DFT results

MFM capacitor at V = 0 (film: Pca21 Hf0.5Zr0.5O2 (001), both electrodes: VN (111) with V termination), 8 cation planes thick, ordered alloy, rock-salt VN strained to fit the film, abrupt single-domain model, polarization counted from cubic fluorite
functional: r2SCAN+rVV10
remark: not checked against measurements
out-of-plane polarization ratio P_mid-film/P_bulk: 108 %

Hf(NEt2)4 adsorbed on amorphous SiO2 with 4.1 F per nm², coverage 0.69 per nm², intact
functional: ωB97M-V//r2SCAN+rVV10
remark: not checked against measurements; one small patch, and a learned potential made the glass; the surface is metastable, as it has a lower form
adsorption energy, negative when adsorption is favourable: -1.50 eV

InGaZnO4 quenched into the amorphous state at 270 K ps⁻¹, O atom (bonded to 2 In and 1 Ga; 2.74 Å from the defect) at an O vacancy holding one H (charge -1; as H on metal; the missing O was bonded to 2 In and 1 Ga; nearest metals In at 1.8 Å, Ga at 2.1 Å, In at 2.4 Å, In at 3.5 Å and Ga at 3.5 Å)
functional: LAK on r2SCAN geometries
remark: such values missed their lab check; a learned potential made the glass; it may ionize in a larger cell; metals trap two of the electrons, and in HSE06 such forms are almost never as stable as charge +1
electric quadrupole coupling constant C_Q of the O-17 nucleus: 2.95 MHz

supported cluster of 2 copper atoms on bare β-Si3N4(0001), lowest form found, unreacted with the surface
functional: r2SCAN+rVV10
remark: this method missed its lab check; the surface is metastable, as it has a lower form
Eb = [n E_adatom/slab − E_cluster/slab − (n − 1) E_slab]/n: 0.04 eV
energy cost of splitting off one atom as an isolated adatom: 0.07 eV
E_f/atom, referenced to the bulk metal: 0.42 eV
binding energy per atom relative to free atoms (positive = bound): 3.71 eV

conversion of adsorbed MoCl5 and adsorbed zinc into adsorbed MoCl4 and adsorbed ZnCl on Mo(110)
functional: RPBE//rev-vdW-DF2
remark: this method puts whole depositions too far uphill
surface reaction energy ΔE, each adsorbate in its own cell: -0.82 eV

gas-phase reaction Si(CH3)3(OCH3) + cyclo[OSiH2OSiH2OSiH2] → Si(CH3)3(OSiH2OSiH2OSiH2OCH3), second reactant: a molecular model of a siloxane ring of three Si; surface modeled: silica
functional: ωB97X-D3(BJ)
ΔS‡(298 K, 1 bar) relative to separated reactants on the singlet surface: -204.3 J/(mol K)
ΔZPE‡ (singlet, relative to separated reactants): 9.8 kJ/mol

slab model of the orthorhombic Pca21 ZrO2 (100) surface (free-standing, 7 cation layers), polar axis c, bare
functional: one-shot HSE06 on r2SCAN+rVV10 orbitals and geometries
remark: not checked against measurements; the k-mesh can miss a band edge
depth of the bulk conduction band minimum below the mean vacuum level of the two faces: 2.94 eV

C interstitial at the Σ3 (112)[1-10] symmetric tilt grain boundary of CsCl-type RuAl, 1.15 solute atoms per nm²
functional: DFT-r2SCAN
remark: not checked against measurements
E_seg at the most stable site vs. the same site type in bulk RuAl (negative if bound): -1.39 eV

gaseous ReOCl, name: chlorooxorhenium
functional: PBE0-D3(BJ)//ωB97X-D3(BJ)
remark: not checked against measurements
first vertical ionization energy: 8.93 eV
IP_ad: 8.89 eV
vertical first electron affinity: 1.73 eV
EA_adiab: 1.99 eV
VDE of the anion: 2.19 eV

polar Pca2_1 Hf0.5Zr0.5O2(001) slab between the (110) faces of two tungsten electrodes shorted together, 8 cation planes thick, ordered alloy, bcc W strained to fit the film, abrupt single-domain model, polarization counted from cubic fluorite, with Ta in place of all the outermost cations and 1/2 O added for each outermost cation at its top interface
functional: LDA on r2SCAN+rVV10 geometries
remark: not checked against measurements
ΔΦBn (mean of top and bottom interfaces, up minus down polarization): -0.53 eV
Eup − E_down per unit area: -0.42 J m⁻²

solid Al2(OSiMe3)2Cl4, molecular crystal, space group P21/c, 2 formula units per primitive cell
functional: rev-vdW-DF2
remark: this method missed its lab check on differences between like compounds; melting and decomposition are ignored; this method overstates metal-organics' vapor pressures, on average over tenfold; this functional's sublimation energies depend on the pseudopotentials
base-10 logarithm of the vapor pressure in Pa at 25 °C: -1.6
base-10 logarithm of the vapor pressure in Pa at 50 °C: -0.2
base-10 logarithm of the vapor pressure in Pa at 100 °C: 2.2
base-10 logarithm of the vapor pressure in Pa at 150 °C: 3.9
subl. temp. (VP = 1 mmHg): 372 K

amorphous Ga-Zn oxide (Ga:Zn = 1:2), O atom (bonded to 2 Ga and 1 Zn; 3.61 Å from the defect) at an O vacancy (charge +2; the missing O was bonded to 4 Zn; nearest metals Zn at 2.2 Å, Zn at 2.6 Å, Zn at 3.0 Å, Ga at 3.1 Å and Zn at 3.2 Å)
functional: LAK on r2SCAN geometries
remark: such values missed their lab check; a learned potential made the glass
electric quadrupole coupling constant C_Q of the O-17 nucleus: 5.31 MHz